Calculations on acetylacetone (enol) adsorbed on α-cristobalite SiO2(101) with 4.9 F per nm² (molecular adsorbate, areal density 0.61 nm⁻²) with RPA@PBEsol//r2SCAN+rVV10 (remark: not checked against measurements) yield an adsorption energy E_ads (negative = exothermic) of -0.43 eV.

With rev-vdW-DF2, we obtain for SiHCH2CHCH2(ads) → SiCH2CHCH2(ads) + H(ads) on Si-terminated IrSi(011) (axes b < a < c) (remark: not checked against measurements) an energy change of the surface reaction, each species adsorbed on its own of 0.01 eV.

Calculations on surface-bound SiClF on PtSi (011) in the b < a < c axis setting, Si-terminated with optB88-vdW//rev-vdW-DF2 (remark: the same calculation in rev-vdW-DF2 missed its lab check) yield a formation energy ΔEf with respect to gaseous HF, SiH4, HCl and H2 of -2.71 eV.

Calculations on an O vacancy near the interface of Al2O3 on Si(001) (0.2 Å into the amorphous Al2O3 from interface 1, the upper (001) face of Si against Al2O3, total charge 0, reaction: among the atoms of the O vacancy + H2, a step that breaks Si-Si, Al-O, O-Al, O-Al and H-H and forms Si-H, Si-H, Si-H and Al-H) with HISS + transition-state theory with a kT/h prefactor (remark: one path at one site in one model; a more direct path may be much lower; not checked against measurements) yield a log10 kf (kf in s⁻¹, ZPE-corrected) at 125 °C of -11.0, a log10 kf (kf in s⁻¹, ZPE-corrected) at 400 °C of -1.0, a base-10 logarithm of the reverse rate constant (s⁻¹) including zero-point energy at 125 °C of -2.8 and a base-10 logarithm of the reverse rate constant (s⁻¹) including zero-point energy at 400 °C of 3.9.

Calculations on CH3CH2CHC* on Ru(10-11) with RPBE//rev-vdW-DF2 (remark: the same calculation in rev-vdW-DF2 missed its lab check) yield a ΔE_form (ref. CH4(g) and H2(g)) of 3.47 eV.

With scalar-relativistic LDA, we obtain for an isolated neutral Mn–Cu atom pair (b = 0 trajectory on the lowest electronic state found, as a function of relative translational energy) (remark: not checked against measurements) a minimum internuclear distance at a collision energy of 1 eV of 1.674 Å, a minimum internuclear distance at a collision energy of 3 eV of 1.579 Å, a minimum internuclear distance at a collision energy of 10 eV of 1.401 Å, a minimum internuclear distance at a collision energy of 30 eV of 1.182 Å, a minimum internuclear distance at a collision energy of 100 eV of 0.937 Å and a minimum internuclear distance at a collision energy of 300 eV of 0.721 Å.

Calculations on the aqueous reaction of the NH2O⁻ ion with B(OH)2-OSi(OH)3 (a model cluster for borosilicate glass) that breaks the B–O bond (with 3 extra explicit water molecules and 1 M etchant, via an associative route) with LC-ωPBE-D3(BJ)/SMD//B3LYP-D4 (remark: this method missed its lab check) yield a reactant-complex free energy at 25 °C, referenced to the free reactants of -37.9 kJ/mol, a Gibbs free energy change at 25 °C from the separated reactants to transition state 1 (B-O bond-forming step) of -3.7 kJ/mol, a free energy of the adduct intermediate relative to the isolated reactants at 25 °C of -44.3 kJ/mol, a Gibbs free energy change ΔG on going from the separated reactants to the second TS (B–O scission) at 25 °C of 6.6 kJ/mol and a Gibbs free energy change from the separated reactants to the product complex at 25 °C of -2.7 kJ/mol.

With r2SCAN-D4/SMD//B3LYP-D4 with 12 explicit outer waters, we obtain for the aqueous equilibrium [Zn(H2O)6]²⁺ + C2H3O3⁻ ⇌ [Zn(C2H3O3)(H2O)4]⁺ + 2 H2O (ligand, in any protonation state: glycolate) (remark: the same calculation in ωB97M-V/SMD missed its lab check; the method's mean absolute error on like measurements is 1.9 log units) a log10 K_assoc at T = 25 °C of 6.6.

Calculations on N2H4* on Rh(111) with detailed balance with unit sticking on RPBE//rev-vdW-DF2 (remark: the same calculation in rev-vdW-DF2 missed its lab check on binding energies) yield a desorption rate constant at 200 °C, log10(k/s⁻¹) of 11.4, a desorption rate constant at 300 °C, log10(k/s⁻¹) of 12.3 and a desorption rate constant at 400 °C, log10(k/s⁻¹) of 12.9.

With PBE0-D3(BJ)//ωB97X-D3(BJ), we obtain for the gas-phase dissociation Ru(dmbd)(CO)3 → Ru(CO)3 + dmbd (dmbd: 2,3-dimethylbutadiene) (remark: not checked against measurements) a BDE at 0 K of 2.86 eV.

Calculations on the bcc Mo(110) / one sheet of graphene / CsCl-type NiAl(110) junction (listed from the bottom up, matched at 19:26:12 surface cells, strained by up to 2.5%, each crystal's close-packed rows turned from the last one's by 5° then 8°, taking the sheet's zigzag rows) with r2SCAN+rVV10 (remark: an idealized interface) yield an interlayer spacing (between the graphene and the upper NiAl) of 3.49 Å, a shortest C-Al distance (between the graphene and the upper NiAl) of 3.05 Å and a shortest C-Ni distance (between the graphene and the upper NiAl) of 3.41 Å.

With r2SCAN+rVV10, we obtain for a free-standing (001) film of 8 cation layers cut from monoclinic (P21/c) Hf0.5Zr0.5O2 (Hf and Zr in alternate planes, with 2 H2O taken up on each face per 27 Å² cell) (remark: not checked against measurements; sensitive to the arrangement of H) an average bond length d_avg of O coordinated to 2 metal atoms at the surface with higher E_vac of 2.04 Å, an average Bader charge of O bonded to 2 cations at the surface with the higher vacuum level of -1.28 e, an average bond length d_avg of O coordinated to 3 metal atoms at the surface with higher E_vac of 2.10 Å, an average Bader charge of O bonded to 3 cations at the surface with the higher vacuum level of -1.31 e, an average bond length d of OH with 2 cation neighbors on the higher-vacuum-level side of 2.19 Å and an average Bader charge q(OH) at sites with 2 nearest-neighbour cations on the face of higher vacuum level of -0.70 e.

With HSE06, we obtain for Zn(i) in 1T-hafnium disulphide (chemical potentials referenced to the elemental phases) (remark: a lower state may be missing; not checked against measurements) a defect formation energy with EF halfway between the VBM and CBM of -0.77 eV, an equilibrium charge state for a mid-gap Fermi level of 2 e and a ΔEf(q = +2) with the Fermi energy at the VBM of -2.60 eV.

With transition-state theory on r2SCAN+rVV10, we obtain for PH3 adsorbed on Si(100)-(2×1), with one Cl on each dimer atom (1.18 nm² cell) (remark: not checked against measurements) an Arrhenius activation energy of molecular desorption at 250 °C of 0.03 eV, a log10 of the attempt frequency for molecular desorption in s⁻¹ at 250 °C of 13.3, a log10(k_des/s⁻¹) for molecular desorption at 150 °C of 12.9, a log10(k_des/s⁻¹) for molecular desorption at 250 °C of 13.0, a log10(k_des/s⁻¹) for molecular desorption at 350 °C of 13.0 and a log10(k_des/s⁻¹) for molecular desorption at 450 °C of 13.0.

Calculations on the etch step (*Br)2(*O)3AlBr → the surface without it + AlBr3(g) (AlBr3 leaving; once the site has reacted with 3 HBr) on bare α-Al2O3(0001) (1.37 nm² cell) with r2SCAN+rVV10 (remark: the saddle covers only part of the step) yield a Al-O distance at the transition state (a bond that the reaction breaks, shortest of 3) of 1.76 Å, a Al-O distance at the transition state (a bond that the reaction breaks, longest of 3) of 3.12 Å, a Br-Al distance at the transition state (a bond that the reaction breaks, shorter of two) of 3.32 Å and a Br-Al distance at the transition state (a bond that the reaction breaks, longer of two) of 4.18 Å.

Calculations on the gas-phase ion-pair formation e⁻ + AlCpCl2 → AlCpCl⁺ + Cl⁻ + e⁻ with B2GP-PLYP-D3(BJ)//ωB97X-D3(BJ) (remark: not checked against measurements) yield a thermochemical threshold at 0 K of 7.14 eV.

Calculations on isopropanol adsorbed on bare (110) face of molybdenum (1.12 nm² slab cell, gas phase at 10 Pa) with transition-state theory on rev-vdW-DF2//r2SCAN+rVV10 (remark: this method missed its lab check on desorption) yield a log10 of the fractional coverage of physisorbed or chemisorbed intact molecules in equilibrium with the gas at 250 °C, not counting reactions of -3.3.

With DD-r2SCAN, we obtain for F on N's site next to interstitial H in wurtzite GaN in P63mc (in its lowest form at each charge) (remark: the pair may not be bound; not checked against measurements) a (1+/3+) thermodynamic transition level above the valence band edge of 1.33 eV, a pressure coefficient of the energy separation from the VBM up to the (+3/+1) level of -11 meV/GPa and a pressure derivative of the (+3/+1) level depth below the conduction-band minimum of 49 meV/GPa.

With PBE0-D3(BJ), we obtain for gaseous SiCl3(NH2) a molecular dipole of 2.35 D, a HOMO eigenvalue of -8.40 eV, a calculated ε_LUMO − ε_HOMO of 7.85 eV, a zero-point vibrational energy (ZPVE) of 83.2 kJ/mol, a standard entropy S° at 298 K of 359 J/(mol K) and a harmonic frequency of the mode with the highest IR intensity of 592 cm⁻¹.

Calculations on gaseous WCl5 with ωB97M-V//PBE0-D3(BJ) (remark: spin-orbit coupling is treated only roughly) yield a ground-state spin multiplicity (2S+1) of 2.

With r2SCAN with HSE06 band edges, we obtain for Ag(Ta) in B-tantalum(V) oxide (remark: not converged with the cell's size; a lower state may be missing; less sure for a partly filled d or f shell; the carriers may be the host's own; a charge may not be stable; the host's gap is unsure) a (3+/4+) thermodynamic transition level above the valence band edge of 0.52 eV and a (3+/4+) thermodynamic transition level below the conduction band edge of 4.22 eV.

Calculations on the gas-phase reaction (CH3)3CNH2 → CH3C(CH2)CH3 + NH3 with RPBE//PBE0-D3(BJ) (remark: the same calculation in ωB97M-V missed its lab check on main-group barriers) yield a ΔH‡(298 K), single step of 261.6 kJ/mol.

Calculations on the sublimation 1/2 Zn2(C8H18NO)2(Et)2(s) → ZnC10H23NO(g) (C8H18NO has SMILES CC(CC(C)(C)[O-])N(C)C) (molecular solid crystallizing in P-1, primitive cell containing 1 formula unit) with r2SCAN-D4//rev-vdW-DF2 (remark: the same calculation in rev-vdW-DF2 missed its lab check on differences between like compounds) yield a vibrationless sublimation energy Δ_subE at 0 K of 152.8 kJ/mol and a ΔH_subl at T = 298 K of 149.0 kJ/mol.

With LAK, we obtain for Co2HfSi2 in #139 (r2SCAN-relaxed structure) a specific Sharvin conductance, (001) plane of 0.714 ×10¹⁵ S/m², a specific Sharvin conductance, (100) plane of 0.486 ×10¹⁵ S/m², a specific Sharvin conductance, (110) plane of 0.459 ×10¹⁵ S/m², a specific Sharvin conductance, (101) plane of 0.514 ×10¹⁵ S/m² and a specific Sharvin conductance, (111) plane of 0.490 ×10¹⁵ S/m².